First-principles data

HISS predicts that Sn₂PtS₃Se₃ in P3m1, no. 156 has a calculated band-gap energy of 1.1 eV.
PET-OMat-S (machine-learned potential) predicts that Mg₂Zn₃S₂Se₃ in R3m, no. 160 has a softest optical mode frequency at q = 0 (negative if unstable) of 34.02 1/cm.
DFT (LDA) gives Fe3RuSi4 in Im-3m a max. Γ phonon freq. (computed cell) of 425.6 1/cm and an energy of mixing ΔE_mix (reference states: FeSi and RuSi, both in space group Pm3̄m) of 62.42 meV atom⁻¹.
TM predicts that Zr₄CuGa in I422, no. 97 (remark: doubtful: it includes the strain energy of another functional's geometry) has a formation energy of -0.3 eV atom⁻¹.
DFT-PBEsol gives MgTiIrTl in F4̄3m, no. 216 a softest optical mode frequency at q = 0 (negative if unstable) of 127.0 1/cm and a double refraction (ne − no) of 0.000.
GFN1-xTB (tight binding) predicts that Cu₂HgBr₂ClI in P1, no. 1 has a polycrystalline transverse sound velocity of 1.271 km s⁻¹ and a θD from elastic constants of 137.2 K.
Experimentally, unstrained HfN (Fm-3m) has a band gap of 0 eV (a metal, no gap). DFT-r2SCAN predicts that B1 HfN (ε_[111] = -0.8%, uniaxial) has a calculated band-gap energy of 0.0 eV.
PET-MAD-S 1.6 (machine-learned potential) gives AgCuCdGeS₄ in I4̄, no. 82 a Voigt–Reuss–Hill shear modulus of 19.27 GPa, a Hill-averaged Young's modulus of 52.53 GPa, a C11 of 81.72 GPa, a C12 of 59.46 GPa, a C13 of 55.42 GPa and a C33 of 73.83 GPa.
DFT-r2SCAN gives Ti₂Cu₃Ga in P4/mmm, no. 123 (at the lattice parameters of Ti₂Ru₃Ga) a spin polarization around the Fermi energy of 28.36 % and a maximum local spin moment of 0.632 μ_B.
rev-vdW-DF2 gives BaSrFe₂Rh₂P₄ in C222, no. 21 a formation energy of -0.9 eV atom⁻¹.
DFT-r2SCAN predicts that Ta₃Si in I4/mmm, no. 139 (at the lattice parameters of Zr₃Si) has an average distance from each atom to its closest neighbor of 2.956 Å and a Ta-site bond length averaged over the 12 nearest neighbours of 3.067 Å.
DFT-HSE06 gives RbCsZn2P2 in P-3m1 a calculated band-gap energy of 1.3 eV.
As measured, unstrained TiCo2Ge (L2_1, Fm-3m) has a saturation moment per atom of 0.485 μB. DFT (LDA) predicts that TiCo2Ge in Fm-3m (+2% biaxial strain in the (110) plane) has a net magnetization of 0.4 μB/atom.
HSEsol gives EuCo₂Ge₂ in I4/mmm, no. 139 a calculated band-gap energy of 0.0 eV.
DFT-PBEsol gives BeSiP₂ in I4̄2d, no. 122 a calculated band-gap energy of 1.0 eV.
DFT-HSE06 predicts that ScBi₃As₄O₁₆ in P2, no. 3 has a formation energy of -1.5 eV atom⁻¹.